Computed values

## atomic Cl adsorbed on bare wurtzite ZnO(10-10), coverage 0.75 per nm²
r2SCAN+rVV10 results
remark: a self-trapped state could be lower; the gap nearly closes, so it's sensitive to the cell and method
shortest interfacial Cl-Zn bond, adsorbate Cl to substrate Zn: 2.36 angstrom